## the reaction BH2OC(CH3)(CHC(CH3)(O))* → acac* + BH2* on Mo(110), acac: acetylacetonate
RPBE//rev-vdW-DF2 results
transition-state energy relative to the adsorbed reactant: 0.53 eV
E_TS relative to the gas-phase reactant: -0.82 eV

## complexed product pair [HfCl3···SiCl(OSiH3)3] from the reaction of HfCl4 with Si(OSiH3)3 in the gas phase, doublet; second reactant: a molecular model of an E′ centre, which is a threefold Si with an unpaired electron; surface modeled: silica
ωB97X-D3(BJ) results
r(Hf–Cl) of the scissile bond: 3.63 Å
hafnium-chlorine bond order from Mayer analysis for the bond that the reaction breaks: 0.05
d(Si–Cl) for the bond formed by the reaction: 2.03 Å
Si-Cl Mayer bond order (bond formed by the reaction): 1.21

## (100) surface of rock salt (Fm-3m) MgO, with water at a chemical potential of -1.5 eV from a free molecule's energy at 0 K, lowest termination found
r²SCAN+rVV10 results
remark: not checked against measurements
surface energy: 1.28 J/m²
water coverage: 0 H2O per nm²

## diamond cubic Si [Fd-3m], interstitial Sc, charge 0, spin 3/2, about Td symmetry, nucleus: Si with 4 Si at 2.34 to 2.35 Å, 4.54 Å from the atom with the most spin, mean of 12 alike
DD-PBE0 on HSE06 geometries results
remark: the ground state is unsure; sensitive to the k-mesh; the isotropic part lacks core polarization
²⁹Si a_iso: -8.49 MHz
²⁹Si anisotropic hyperfine parameter b (with A∥ = a + 2b): -0.05 MHz

## hydrogen interstitial defect in amorphous In-Ga-Zn oxide of metal composition In:Ga:Zn = 3:2:1, 174-atom sample no. 4
DD-PBE0 + transition-state theory with r²SCAN prefactors results
remark: a learned potential made the glass; the activation energy is too high, to judge by measurements
log10(D [cm²/s]) (q = +1, T = 100 °C): -17.9
log10(D [cm²/s]) (q = +1, T = 200 °C): -14.4
log10(D [cm²/s]) (q = +1, T = 300 °C): -12.2
log10(D [cm²/s]) (q = +1, T = 400 °C): -10.7

## Σ9 (114)[1-10] symmetric tilt grain boundary in bcc W, pulled along its normal at 0 K with the lateral lattice held, 34-site bicrystal 4.5 Å across at its narrowest with boundaries 13 Å apart, 450 eV cutoff, strain counted from the clean bicrystal's length, tension positive
PBEsol results
remark: not fully relaxed
normal stress at 15% elongation: 23.0 GPa

## amorphous In-Ga-Zn oxide (In:Ga:Zn = 2:1:2), In atom (neighbours O at 2.09, 2.12, 2.19, 2.24, 2.35 and 2.49 Å; nearest metal Zn at 2.97 Å; 4.72 Å from the defect) at an O vacancy (charge +1; the missing O was bonded to 1 In and 2 Ga; nearest metals Ga at 1.6 Å, Ga at 2.0 Å, In at 2.5 Å, Zn at 3.4 Å and Zn at 3.5 Å)
r2SCAN results
remark: not checked against measurements; a learned potential made the glass; the structure isn't a minimum in HSE06; it may ionize in a larger cell; this method's Ga and In couplings were 30 to 70% too small in two measured radicals; the isotropic part lacks core polarization; this form is never the stable one in HSE06
Fermi contact term for ¹¹⁵In: 51.6 MHz
¹¹⁵In hyperfine coupling tensor principal component (smallest in magnitude): 50.8 MHz
¹¹⁵In HFCC (intermediate-magnitude principal component): 51.0 MHz
¹¹⁵In hyperfine interaction along the principal axis of strongest coupling: 53.1 MHz

## the reaction AlH2(N(CH3)3)* → AlH(N(CH3)3)* + H* on Ir(111)
rev-vdW-DF2 results
remark: this method puts whole depositions too far uphill; a bond is so stretched that an adsorbate may be little more than its pieces
reaction energy with each species adsorbed separately: -0.02 eV

## gas-phase dissociative ionization e⁻ + WO2(OH)(OtBu) → WO2(OH)⁺ + OtBu + 2 e⁻
B2GP-PLYP-D3(BJ)//ωB97X-D3(BJ) results
remark: not checked against measurements
minimum energy thermochemically required for the reaction at 0 K: 13.95 eV

## pre-reactive complex for the oxidative addition reaction Ru(C6H6) + CH3CH2I → Ru(C2H5)(C6H6)I in the gas phase, triplet
ωB97X-D3(BJ) results
q_Hirshfeld (first reactant fragment): -0.12 e
excess of spin-up over spin-down electrons on the first reactant's atoms: 1.84

## an isolated pair of neutral Na and Ni atoms, lowest electronic state found, relative to the separate atoms
scalar-relativistic r²SCAN results
remark: not checked against measurements
potential energy of interaction with the atoms 1.6 Å apart: 2.577 eV
potential energy of interaction with the atoms 1.8 Å apart: 0.590 eV
potential energy of interaction with the atoms 2 Å apart: -0.558 eV
potential energy of interaction with the atoms 2.2 Å apart: -1.112 eV

## one Na adatom on freestanding intact graphene with the in-plane lattice expanded by 6% biaxially, where it lands
r²SCAN+rVV10 results
net atomic charge of Na from Bader analysis: 0.92 e
minimum Na–C distance: 2.65 Å

## CH3C(CH2)N* dissociation to CH3C(CH)N* + H* at the (111) surface of nickel
harmonic transition-state theory on RPBE//rev-vdW-DF2 results
log10 k_f(200 °C) in s⁻¹: 7.6
log10 k_f(300 °C) in s⁻¹: 8.6
log10 k_f(400 °C) in s⁻¹: 9.3
log10 of the backward rate constant in site⁻¹ s⁻¹ at 300 °C and unit coverages: 8.4

## thermal ALD of Rh on Rh(211) from [RhCl(CO)2]2, then N2H4, doses: 10 Pa for 2 s then 100 Pa for 10 s, with 5 s purges
a mean-field microkinetic model on r²SCAN+rVV10//rev-vdW-DF2 (worse than guessing on published processes) results
remark: this model missed its lab check; every site acts as a step edge in the model; the model has no sink for the precursor's carbon, so any that stays limits growth; the slab's lower magnetic state isn't used; unlimited, CVD-like growth from an endless supply of gas
net per-cycle Rh growth at 300 °C: 15 atoms/nm²
net per-cycle Rh growth at 400 °C: 750 atoms/nm²

## bond-switch-generated a-SiO2 of normal density, reaction Si-O + HF → Si-F + H-O of one molecule with one Si-O bond, at one 1.61 Å bond picked as typical, with the attacked Si bonded to 4 O, and the leaving O to 2 Si at an angle of 141° to the bond
r²SCAN+rVV10 results
remark: not checked against measurements; the glass is a bond-switching model
E(pre-reaction complex) − E(empty glass) − E(free molecule): -0.35 eV

## aluminium (Al) [Fm-3m, No. 225], in biaxial tension in (100), equal strains in the plane, free along its normal
r2SCAN results
average biaxial true stress at 0.8% equibiaxial strain: 1.12 GPa
average biaxial true stress at 2% equibiaxial strain: 2.61 GPa
average biaxial true stress at 4% equibiaxial strain: 4.62 GPa
average biaxial true stress at 6% equibiaxial strain: 6.14 GPa
average biaxial true stress at 8% equibiaxial strain: 7.42 GPa
average biaxial true stress at 9% equibiaxial strain: 7.55 GPa